DFT-PBEsol run on ordered Sc₀.₅Al₀.₅BN₂ (Pm) (remark: doubtful: the cell and its end members may not have kept one structure) finished: E_mix (ref. ScAl₃N₄ and ScB₃N₄, both Pm) = 105.7 meV/atom